{"compound": "unsupported 6-cation-layer HfO2 (001) slab cleaved from the tetragonal P42/nmc phase", "system": "indexed on a 3.6 × 3.6 × 5.2 Å cell, with 2 HCl taken up on each face per 25 Å² cell", "method": "HSE06 on r2SCAN+rVV10 geometries", "remark": "not checked against measurements; sensitive to the arrangement of H; the k-mesh can miss a band edge", "mean electron affinity χ of the two faces, referenced to the bulk conduction band minimum [eV]": 3.71}
{"compound": "Pca2_1 ZrO2 (111) slab in vacuum (5 cation layers)", "system": "polar axis c, with 3 H2O taken up on each face and 1 × (H⁺ taken off on the positive face and H⁺ added on the negative face) per 46 Å² cell", "method": "r2SCAN+rVV10", "remark": "not checked against measurements; sensitive to the arrangement of H; the k-mesh can miss a band edge", "electron affinity E_vac − EC (bulk EC, surface with positive bound polarization charge) [eV]": 1.43, "E_vac − E_CBM(bulk) at the negative polar face [eV]": 1.86}
{"compound": "m-Hf0.5Zr0.5O2 (110) slab in vacuum (P21/c, 4 cation layers)", "system": "Hf and Zr in alternate planes, bare", "method": "one-shot HSE06 on r2SCAN+rVV10 orbitals and geometries", "remark": "not checked against measurements; the k-mesh can miss a band edge", "mean electron affinity χ of the two faces, referenced to the bulk conduction band minimum [eV]": 1.43}